Computed values

formula & theory & remark & migration energy of the substitutional copper–ruthenium vacancy complex along [0001] [eV] & activation energy for migration of the Cu interstitial or interstitialcy along [45̄10] [eV] \\
\hline
Cu diffusion along the Σ7 (21-30)[0001] symmetric tilt grain boundary in hcp Ru & DFT (PBEsol) & the same calculation in r2SCAN missed its lab check; may depend on the cell's width & 2.00 & 3.83 \\